compound & space group & functional & remark & enthalpy of formation [eV atom⁻¹] \\
\hline
HfSn2GeO8 & Cmmm & DFT-PBEsol & - & -2.13 \\
Co3Ni2 & R-3m & SevenNet-0 (machine-learned potential) & - & 0.03 \\
W$_3$SeS$_4$Te & #8 & r²SCAN+D3(BJ) & - & -0.76 \\
CoOsF$_6$ & #148 & DFT-PBEsol & - & -1.62 \\
Sc$_3$Zn$_4$Si$_2$ & #189 & DFT-PBEsol & - & -0.61 \\
Co$_5$Pd & #164 & PET-OMat-S (machine-learned potential) & - & 0.07 \\
Pb$_4$CdTe$_3$S$_2$ & #44 & DFT (r2SCAN) & - & -0.50 \\
ordered InSe$_{0.25}$S$_{0.75}$ & #1 & SevenNet-0+D3(BJ) (machine-learned potential) & doubtful: it relaxed to a cell whose proportions differ from the given one's by over 8% & -0.58 \\
TaPtSe$_3$Te & #8 & DFT (LDA) & doubtful: it includes the strain energy of another functional's geometry & -0.46 \\
Y$_3$Ru$_2$Zn & #123 & BEEF-vdW & doubtful: it includes the strain energy of another functional's geometry & -0.40 \\
Cs2AgAuBr6 & I4/mmm & DFT-PBEsol & - & -1.06 \\
In4AlGa3N2As6 & Cm & DFT-PBEsol & - & -0.18 \\